Calculated properties

FeMn$_{4}$ (space group I4/m), at p = 8 GPa by optB86b-vdW -> density of states within about 0.4 eV of the Fermi level 1.287 states/eV per atom, largest spin moment on one atom 1.057 μB